Calculations on C3H12AlN (R3m) (+1.2% biaxial strain in the (11-20) plane) with r²SCAN+D3(BJ) yield a total energy per atom referenced to zero strain of 0.101 meV atom⁻¹ and an average of the two in-plane principal stresses (tension taken as positive) of 0.120 GPa.
With HISS, we obtain for Ti3Al (P63/mmc) (-1.2% biaxial strain in the (10-10) plane) a total energy per atom referenced to zero strain of 1.925 meV atom⁻¹ and an average of the two in-plane principal stresses (tension taken as positive) of -2.344 GPa.
With SevenNet-l3i5 (machine-learned potential), we obtain for YSc4GaN6 (P2/m) (+1.5% uniaxial strain along [100]) a total energy per atom referenced to zero strain of 2.387 meV atom⁻¹ and a uniaxial stress (tension positive) of 4.221 GPa.
With PET-OMat-S (machine-learned potential), we obtain for germanium disulfide (GeS2) (I-42d) (+3% uniaxial deformation along [001], cell otherwise fixed) a total energy per atom referenced to zero strain of 2.474 meV atom⁻¹ and a uniaxial stress (tension positive) of 1.032 GPa.
With SevenNet-0 (machine-learned potential), we obtain for SrMn7O12 (Im-3) (-3% (001) biaxial strain) a total energy per atom referenced to zero strain of 8.617 meV atom⁻¹ and an average of the two in-plane principal stresses (tension taken as positive) of -4.912 GPa.
With SevenNet-0 (machine-learned potential), we obtain for SrB2PtO6 (R-3) (-2.4% biaxial strain in the (0001) plane) a total energy per atom referenced to zero strain of 8.714 meV atom⁻¹ and an average of the two in-plane principal stresses (tension taken as positive) of -4.889 GPa.
Calculations on ordered Cd0.4Hg0.6S0.4Se0.6 (Cm) (-2.4% (100) biaxial strain) with GGA-PBEsol yield a total energy per atom referenced to zero strain of 7.251 meV atom⁻¹ and an average of the two in-plane principal stresses (tension taken as positive) of -1.705 GPa.
With PET-MAD-S 1.6 (machine-learned potential), we obtain for ordered Sr3Al0.5In0.5O (Fm-3m) (biaxially strained by +1.5% in the (001) plane, cell otherwise fixed) a total energy per atom referenced to zero strain of 3.949 meV atom⁻¹ and an average of the two in-plane principal stresses (tension taken as positive) of 1.445 GPa.